Q: What does DFT (PBEsol) give for the (11-20) surface of GeSi3 (R3m) (11.6 Å film, hydrogen-capped)?
A: The EA is 3.71 eV.

Q: What does PW91 give for the (001) surface of Co2SbAsS2 (P21) (17.2 Å film)?
A: The ionization potential is 4.86 eV.

Q: What does DFT (PBE) give for the (110) surface of anatase HfO2 (I41/amd) (5.7 Å film)?
A: The ionization potential is 6.73 eV.

Q: What does EAM (force field) give for Mg2Cu3Ag (#166)?
A: The B_0 is 88 GPa.

Q: What does DFT (PBE) give for In2GaAlSb4 (#8)?
A: The B_0 is 41 GPa.

Q: What does PBE+D3(BJ) give for a neutral Se vacancy (V_Se) in a sheet of GeAsSe (24-atom host supercell) (remark: doubtful)?
A: The ionization potential is 5.46 eV.

Q: What does PW91 give for Cs2CaHgF6 (#225)?
A: The B_0 is 53 GPa.

Task: estimate the DFT (PBE) result for a neutral O vacancy (V_O) (2-fold site) in a sheet of MgH4ZnO4 (20-atom host supercell) (remark: doubtful).
Answer: ionization potential 4.14 eV

Task: estimate the rev-vdW-DF2 result for O1-NiO2.
Answer: cell length a 2.812 Å, theoretical density 5.107 g/cm^3, average nearest-neighbor distance ⟨d_NN⟩ 1.877 Å and mean interlayer distance 4.307 Å

Task: estimate the PET-OMAD-S (machine-learned potential) result for InGa2AlSb3As (Cm).
Answer: volume per atom 28.6 A^3/atom

Q: What does PBE+D3(BJ) give for a (11-20) slab of InGaNAs (#160) (5.6 Å slab) (remark: doubtful: it includes the strain energy of another functional's geometry)?
A: The surface energy is 0.40 J/m2.

Task: estimate the PBE0 result for a neutral N interstitial (N_i) in YSc3AlN5 (#8) (50-atom host supercell).
Answer: calculated widest band gap in the vicinity of the Fermi level 1.591 eV, calculated E_gap (HOMO-LUMO) 1.591 eV, net μ_spin per cell 1 Bohr magnetons and maximum spin magnetic moment on a single atom 0.155 Bohr magnetons

Task: estimate the DFT (PBEsol) result for the (100) surface of TaNbN (P4/nmm) (4.7 Å film).
Answer: density of electronic states g(E) within roughly 0.2 eV on either side of the Fermi level 0.795 states/eV per atom

Task: estimate the HSE06@PBE result for a freestanding sheet of Ga4Se3S (#8) (thickness 1 layer) (remark: doubtful).
Answer: ionization potential 6.29 eV

Q: What does MACE-MPA-0 (machine-learned potential) give for ScCu2InO4 (#164)?
A: The VRH shear modulus G is 36.15 GPa, the Young's modulus (Voigt–Reuss–Hill average) is 98.78 GPa, the c11 is 175.5 GPa, the c12 is 71.13 GPa, the c13 is 86.01 GPa and the c33 is 316.1 GPa.

Q: What does r2SCAN+SOC give for a (100) slab of ThCr2Si2-type BaZn2P2 (5.9 Å slab)?
A: The calculated energy gap is 0.31 eV.

Q: What does DFT (PBEsol) give for the (11-20) surface of Ag2CuIn (P3m1) (7.4 Å film)?
A: The calculated energy gap is 0.00 eV.

Q: What does PET-OMat-S+D3(BJ) (machine-learned potential) give for a neutral Te vacancy (site 3 of 6) in ScSb3Te6 (Cm) (30-atom cell, from the pure elements)?
A: The formation enthalpy is 2.78 eV.

Q: What does PBE+D3(BJ) give for AlGaSb2 (#8)?
A: The reciprocal of the direction-averaged inverse hole effective mass is 0.095 m_e.

Task: estimate the DFT (PBEsol) result for the (11-20) surface of In2CTe (R3m) (3.9 Å film).
Answer: surface energy 0.48 J/m2

Q: What does PBE+D3 give for a (110) slab of chalcopyrite MgSnAs2 (4.3 Å slab)?
A: The EA is 4.11 eV.

Task: estimate the DFT (PBE) result for ZrTiMoN3 (Pm).
Answer: volume per atom 10.6 A^3/atom

Q: What does DFT (PBEsol) give for a neutral interstitial B atom (B_i) in LiPt6Zn (#123) (32-atom host supercell)?
A: The density of electronic states g(E) within roughly 0.4 eV on either side of the Fermi level is 0.693 states/eV per atom.

Q: What does DFT (PBE) give for Sn substituting for Si (site 4 of 4) in GeSi2N4 (Pm) (1 in 8) (remark: doubtful)?
A: The ΔE_sub is 3.87 eV.